Computed values

Task: estimate the r2SCAN result for a Ga atom (bonded to 5 O; 3.72 Å from the defect) at an O vacancy (charge 0; the missing O was bonded to 1 In and 2 Ga; nearest metals Ga at 1.6 Å, In at 1.7 Å, Ga at 2.5 Å, Zn at 3.0 Å and Ga at 3.5 Å) in underdense amorphous InGaZnO₄ of density 5.53 g/cm³ (remark: not checked against measurements; a learned potential made the glass; with the core hole its sign may differ).
Answer: Ga 1s binding energy shift in the initial-state approximation, relative to the Ga mean in the pristine film 0.35 eV and initial-state ΔBE(Ga 1s) vs. the same atom without the defect -0.08 eV